DFT results

A (111)-oriented surface of Li2Pt3P (space group P4_332) was studied in r2SCAN (remark: on the Li2Pt3P side of (111), O next to Li, H to Pt), where its kinetic barrier to dissociation of surface-bound H2O with the r2SCAN meta-GGA equals 0.16 eV.

Within r2SCAN, the (110) surface of half-Heusler MgCuSb (space group F-43m) (remark: on (110), O next to Mg, H to Sb) is found to have a kinetic barrier to dissociation of surface-bound H2O with the r2SCAN meta-GGA of 0.66 eV and a transition-state (TS) energy for H2O splitting at the r2SCAN level of -0.24 eV.

Within r2SCAN, a (112)-oriented surface of Co3Ir4Al (space group P4/mmm) (remark: on (112), O next to Al, H to Ir) is found to have a kinetic barrier to dissociation of surface-bound H2O with the r2SCAN meta-GGA of 0.49 eV and a transition-state (TS) energy for H2O splitting at the r2SCAN level of -0.01 eV.

Within r2SCAN, a (11-20)-oriented surface of LaY2In3O9 (space group P6_3cm) (remark: on (11−20), O nearest to In, H to O) is found to have a kinetic barrier to dissociation of surface-bound H2O with the r2SCAN meta-GGA of 0.44 eV and a transition-state (TS) energy for H2O splitting at the r2SCAN level of -0.71 eV.

Within r2SCAN, a (100)-oriented surface of Rb2MgAlGe2 (space group Pmma) (remark: on (100), O next to Mg and Rb, H to Ge, Mg and Rb) is found to have a kinetic barrier to dissociation of surface-bound H2O with the r2SCAN meta-GGA of 0.24 eV and a transition-state (TS) energy for H2O splitting at the r2SCAN level of -0.57 eV.

Within r2SCAN, the (103) surface of CsHg4 (space group I4/mmm) (remark: on (103), next to Cs and Hg) is found to have a kinetic barrier to dissociation of surface-bound H2O with the r2SCAN meta-GGA of 1.35 eV, a DFT-r2SCAN reaction barrier for H2O dissociation starting from the free molecule and clean surface of 0.92 eV and a transition-state (TS) energy for H2O splitting at the r2SCAN level of 0.92 eV.

Within r2SCAN, the (010) surface of WIr (space group Pnma) (remark: on (010), O next to W, H to Ir and W) is found to have a kinetic barrier to dissociation of surface-bound H2O with the r2SCAN meta-GGA of 0.56 eV and a transition-state (TS) energy for H2O splitting at the r2SCAN level of -0.29 eV.

Within r2SCAN, a (010)-oriented surface of Nb2AuC (space group Cmcm) (remark: on (010), O next to Nb, H to Au and Nb) is found to have a kinetic barrier to dissociation of surface-bound H2O with the r2SCAN meta-GGA of 0.51 eV, a DFT-r2SCAN reaction barrier for H2O dissociation starting from the free molecule and clean surface of 0.05 eV, an adsorption energy ΔE_ads of H2O dissociated into neighboring fragments, calculated with r2SCAN of -1.29 eV and a transition-state (TS) energy for H2O splitting at the r2SCAN level of 0.05 eV.

A (310)-oriented surface of Ta4MoC5 (space group I4/m) was studied in r2SCAN (remark: on (310), O next to Ta, H to C and Ta), where its kinetic barrier to dissociation of surface-bound H2O with the r2SCAN meta-GGA equals 0.21 eV and its transition-state (TS) energy for H2O splitting at the r2SCAN level equals -0.44 eV.

A (0001)-oriented surface of NiPd4Pt8Al (space group R-3m) was studied in r2SCAN (remark: on (0001), next to Pd), where its kinetic barrier to dissociation of surface-bound H2O with the r2SCAN meta-GGA equals 1.13 eV, its DFT-r2SCAN reaction barrier for H2O dissociation starting from the free molecule and clean surface equals 0.75 eV, its adsorption energy ΔE_ads of H2O dissociated into neighboring fragments, calculated with r2SCAN equals 0.23 eV and its transition-state (TS) energy for H2O splitting at the r2SCAN level equals 0.75 eV.

The (010) surface of CrB-type ScSi (space group Cmcm) was studied in r2SCAN (remark: on (010), O next to Sc, H to Sc and Si), where its kinetic barrier to dissociation of surface-bound H2O with the r2SCAN meta-GGA equals 0.55 eV, its transition-state (TS) energy for H2O splitting at the r2SCAN level equals -0.26 eV and its adsorption energy ΔE_ads of H2O dissociated into neighboring fragments, calculated with r2SCAN equals -1.38 eV.

Within r2SCAN, the (001) surface of LiSi8As3 (space group P21/m) (remark: on (001), O next to Li, H to As and Li) is found to have a kinetic barrier to dissociation of surface-bound H2O with the r2SCAN meta-GGA of 0.56 eV and a transition-state (TS) energy for H2O splitting at the r2SCAN level of -0.51 eV.

Within r2SCAN, a (100)-oriented surface of MgTi3N (space group Pm-3m) (remark: on the MgTi side of (100), O next to Mg and Ti, H to Ti) is found to have a kinetic barrier to dissociation of surface-bound H2O with the r2SCAN meta-GGA of 0.39 eV and a transition-state (TS) energy for H2O splitting at the r2SCAN level of -0.4 eV.

Within r2SCAN, a (001)-oriented surface of Au9Ti24N16 (space group Cm) (remark: on the first side of (001), next to Au) is found to have a kinetic barrier to dissociation of surface-bound H2O with the r2SCAN meta-GGA of 1.71 eV, a DFT-r2SCAN reaction barrier for H2O dissociation starting from the free molecule and clean surface of 1.43 eV, an adsorption energy ΔE_ads of H2O dissociated into neighboring fragments, calculated with r2SCAN of 1.03 eV and a transition-state (TS) energy for H2O splitting at the r2SCAN level of 1.43 eV.

The (010) surface of Zn8FeGa3O9N3 (space group P1) was studied in r2SCAN (remark: on the FeGaON side of (010), O next to Ga, H to N), where its kinetic barrier to dissociation of surface-bound H2O with the r2SCAN meta-GGA equals 0.04 eV, its transition-state (TS) energy for H2O splitting at the r2SCAN level equals -0.96 eV and its adsorption energy ΔE_ads of H2O dissociated into neighboring fragments, calculated with r2SCAN equals -1.43 eV.

Within r2SCAN, a (112)-oriented surface of Pd6AuHg (space group C2/m) (remark: on (112), nearest to Pd) is found to have a kinetic barrier to dissociation of surface-bound H2O with the r2SCAN meta-GGA of 1.14 eV, a DFT-r2SCAN reaction barrier for H2O dissociation starting from the free molecule and clean surface of 0.71 eV, an adsorption energy ΔE_ads of H2O dissociated into neighboring fragments, calculated with r2SCAN of 0.35 eV and a transition-state (TS) energy for H2O splitting at the r2SCAN level of 0.71 eV.